| formula | space group | functional | calculated bandgap [eV] |
|---|---|---|---|
| CaTiN2O8 | P-3 | hybrid DFT (HSE06) | 3.7 |